First-principles data

Q: What does r²SCAN+D3(BJ)-ATM give for CaZnMg2O4 (Pmm2)?
A: The static dielectric constant is 41.